First-principles data

(100)-oriented Si0.5Ge0.5 with a bare surface (tilted dimers, p(2×2) superstructure), surface Si atom (bonded to Si and Ge, and to 2 O of the adsorbate; 0.8 Å below the adsorbate-free surface's top heavy atom) beside reacted O2 (split into O (on Si) and O (on Ge and Si)), at a coverage of 0.82/nm²
functional: r2SCAN on r2SCAN+rVV10 geometries
remark: one random arrangement of the alloy; other products may be lower
Bader charge on Si in the ground state: 1.29 e
final-state Bader charge of Si, including the core-hole charge: 0.84 e

AlN(10-10) (clean surface), Si atom (in Cl3Si; bonded to 3 Cl, and to Al of the surface) of the adsorbed product of the step Si2Cl6 → SiCl3* + SiCl3* (SiCl3 = trichlorosilyl), at a coverage of 1.08/nm²
functional: r2SCAN on r2SCAN+rVV10 geometries
remark: the product may have lower forms
Bader charge on Si in the ground state: 1.49 e
final-state Bader charge of Si, including the core-hole charge: 1.21 e
Bader electrons gained by the adsorbate upon core-hole creation (overestimates the charge transfer): 0.25

4H-SiC, complex formed by a substitutional B impurity at the C site and a substitutional Mg impurity at the Si site, 4H, q = -1, sites: C (4 Si at 1.89 Å) and Si (4 C at 1.89–1.90 Å)
functional: DFT-r2SCAN
⟨q_Bader⟩ over 2 Si atoms at 4.0 Å from the defect centre: 2.73 e